Computed values

tetragonal Ca₃Y₅Al₄ in P4/mmm by DFT (r2SCAN) -> ω_max(Γ) without LO-TO splitting 235 1/cm, min. optical phonon freq. 43 1/cm, in-phase vibration frequency of Ca and its periodic replicas 99 1/cm
RaIn2O4 in Fd-3m by DFT (r2SCAN) -> ω_max(Γ) without LO-TO splitting 596 1/cm, wavenumber of the most intense infrared absorption band 318 1/cm, fraction of the total IR intensity in the strongest line 79 %, band strength A of the most intense infrared absorption 3473 km/mol per formula unit, volume-normalised total infrared band strength 37.74 km/mol per Å³
monoclinic RbSnCl₃ in P2₁/m by r2SCAN+rVV10 -> ω_max(Γ) without LO-TO splitting 296 1/cm, wavenumber of the most intense Raman band in the 120–400 cm⁻¹ region 196 1/cm, absolute Raman efficiency of the dominant line in the 120–400 cm⁻¹ window 1219.7 10⁻⁹ per cm and steradian, differential Raman cross-section per unit volume summed over all non-LO lines between 120 and 400 cm⁻¹ 1616.2 10⁻⁹ per cm and steradian, Raman area ratio A_peak/A_total (strongest peak within 120–400 cm⁻¹ over full spectrum) 63 %
tetragonal CaGa₂Al₂ in I4/mmm by DFT (r2SCAN) -> ω_max(Γ) without LO-TO splitting 299 1/cm, min. optical phonon freq. 47 1/cm, in-phase vibration frequency of Ca and its periodic replicas 139 1/cm
cubic K₂HfCl₆ by r2SCAN+rVV10 -> ω_max(Γ) without LO-TO splitting 349 1/cm
dolomite-type MgCd(CO₃)₂ in R3̄ by DFT (r2SCAN) -> ω_max(Γ) without LO-TO splitting 1434 1/cm, wavenumber of the most intense Raman band in the 120–400 cm⁻¹ region 301 1/cm, absolute Raman efficiency of the dominant line in the 120–400 cm⁻¹ window 32.4 10⁻⁹ per cm and steradian, differential Raman cross-section per unit volume summed over all non-LO lines between 120 and 400 cm⁻¹ 67.6 10⁻⁹ per cm and steradian, Raman area ratio A_peak/A_total (strongest peak within 120–400 cm⁻¹ over full spectrum) 27 %
tetragonal Ca₃Ni₂BN₄ in P4̄m2 by DFT (r2SCAN) -> ω_max(Γ) without LO-TO splitting 1744 1/cm, min. optical phonon freq. 48 1/cm, rms vibrational wavenumber 529 1/cm
orthorhombic CaYPtSi₃ in Imm2 by DFT (r2SCAN) -> ω_max(Γ) without LO-TO splitting 448 1/cm, min. optical phonon freq. 97 1/cm, vibrational frequency of Ca with all other atoms fixed 181 1/cm
hexagonal HoTiB₄ in P6/mmm by DFT (r2SCAN) -> ω_max(Γ) without LO-TO splitting 800 1/cm, min. optical phonon freq. 197 1/cm, rms vibrational wavenumber 495 1/cm
SrAg2Ge2 in I4/mmm by DFT (r2SCAN) -> ω_max(Γ) without LO-TO splitting 225 1/cm, min. optical phonon freq. 58 1/cm, in-phase vibration frequency of Sr and its periodic replicas 106 1/cm
monoclinic Rb₅Hf₂Cl₁₃ in C2/m by DFT (r2SCAN) -> ω_max(Γ) without LO-TO splitting 334 1/cm, wavenumber of the most intense Raman band in the 120–400 cm⁻¹ region 334 1/cm, absolute Raman efficiency of the dominant line in the 120–400 cm⁻¹ window 74.1 10⁻⁹ per cm and steradian, differential Raman cross-section per unit volume summed over all non-LO lines between 120 and 400 cm⁻¹ 220.9 10⁻⁹ per cm and steradian, Raman area ratio A_peak/A_total (strongest peak within 120–400 cm⁻¹ over full spectrum) 30 %
orthorhombic SnClF in Pnma by r2SCAN+rVV10 -> ω_max(Γ) without LO-TO splitting 359 1/cm, wavenumber of the most intense Raman band in the 120–400 cm⁻¹ region 224 1/cm, absolute Raman efficiency of the dominant line in the 120–400 cm⁻¹ window 629.5 10⁻⁹ per cm and steradian, differential Raman cross-section per unit volume summed over all non-LO lines between 120 and 400 cm⁻¹ 1053.4 10⁻⁹ per cm and steradian, Raman area ratio A_peak/A_total (strongest peak within 120–400 cm⁻¹ over full spectrum) 44 %